DFT results

r2SCAN+rVV10 predicts that the band of the scissor of CH2 bonded to C and Ir (mixed with the antisymmetric deformation of CH3 bonded to C; one mode per cell) at the reacting site before the step Et* + H* → C2H6 (earlier: C2H6 dissociates at a bond to H) on bare Ir(111) (1.0 nm² cell) has a relative contribution of the named vibration to the band of 73 %. r2SCAN+rVV10 gives the band of the torsion of OH bonded to Si (mixed with the motion of the slab's own bonds; the highest in wavenumber of 3 such; one mode per cell) at the reacting site after the step Si-O-H* + HfCl4 → Si-O-HfCl3* + HCl (earlier: SiCl4 binds at O-H and loses Cl as HCl, then H2O replaces the grafted group's Cl with OH, releasing HCl (three times)) on hydroxylated α-cristobalite SiO₂(101) (single silanols, 4.9 OH/nm²) (cell area 1.6 nm²) (remark: the product may have lower forms; less sure, as it couples to atoms that were held) a relative contribution of the named vibration to the band of 64 %. r2SCAN+rVV10 gives the band of the skeletal bend at CH bonded to two C and Ru (mixed with the antisymmetric Ru-C stretch of CH bonded to two C and Ru; the higher in wavenumber of 2 such; one mode per cell) at the reacting site after the step Ru(chd)(CO)3 → Ru(chd)(CO)2* + CO (chd = 1,3-cyclohexadiene) on (0001) face of beta-Si₃N₄ carrying 6.0 NH₂ sites and 6.0 NH sites per nm² (cell area 1.5 nm²) (remark: the product may have lower forms) a relative contribution of the named vibration to the band of 52 %. r2SCAN+rVV10 predicts that the band of the umbrella of CH3 bonded to Mo and Si (mixed with the antisymmetric deformation of CH3 bonded to Mo and Si; 2 modes per cell) at the reacting site before the step F* + SiMe3* → SiMe3F (earlier: SiMe3F dissociates at its bond to F) on adsorbate-free Mo(110) (cell area 1.1 nm²) has a relative contribution of the named vibration to the band of 60 %. r2SCAN+rVV10 predicts that the band of the rock of CH3 bonded to C (mixed with the twist of CH2 bonded to C and two Rh; scissor of CH2 bonded to C and two Rh; the highest in wavenumber of 3 such; one mode per cell) at the reacting site before the step Et* + H* → C2H6 (earlier: C2H6 dissociates at a bond to H) on adsorbate-free Rh(111) (cell area 1.0 nm²) has a relative contribution of the named vibration to the band of 37 %. r2SCAN+rVV10 predicts that the band of the up-and-down vibration of H bonded to three Ru (mixed with the in-plane vibration of H bonded to three Ru; one mode per cell) at the reacting site before the step SiH3* → SiH2* + H* (earlier: SiH4 dissociates at its bond to H) on adsorbate-free Ru(0001) (cell area 1.0 nm²) (remark: other bonds also changed, which the equation doesn't show) has a relative contribution of the named vibration to the band of 76 %. r2SCAN+rVV10 predicts that the band of the torsion of OH bonded to Si (mixed with the Mo-Cl stretch of Cl bonded to Mo; the lower in wavenumber of 2 such; one mode per cell) at the reacting site after the step O-H* + MoO2Cl2 → O-MoO2Cl* + HCl on (111) face of silicon with one OH grafted onto each outermost silicon atom (cell area 1.2 nm²) (remark: an idealized termination; the product may have lower forms) has a relative contribution of the named vibration to the band of 48 %. r2SCAN+rVV10 predicts that the band of the skeletal bend at SiH2 bonded to N and O (mixed with the skeletal bend at C bonded to three C and N; rock of CH3 bonded to C; one mode per cell) at the reacting site before the step O-SiH2(NHtBu)* + H2O → O-SiH2(OH)* + tBuNH2 (earlier: SiH2(NHtBu)2 binds at O-H and loses NHtBu as tBuNH2) on amorphous InGaZnO₄ with 6.9 OH/nm² (cell area 1.2 nm²) (remark: one small patch, and a learned potential made the glass) has a relative contribution of the named vibration to the band of 32 %.